DFT results

Formula, Symmetry, Functional, Remark, Formation energy from the elements [eV atom⁻¹]
rhombohedral zinc tin nitride, R-3m, PET-OMat-S (machine-learned potential), -, 0.3
rhombohedral TiZrSnSe6, R3, rVV10, -, -0.8
OsInOCl4, C2/m, hybrid DFT (HSE06), doubtful: it includes the strain energy of another functional's geometry, -0.7
triclinic Sn4S7O, P1, MS1, doubtful: it includes the strain energy of another functional's geometry, -0.4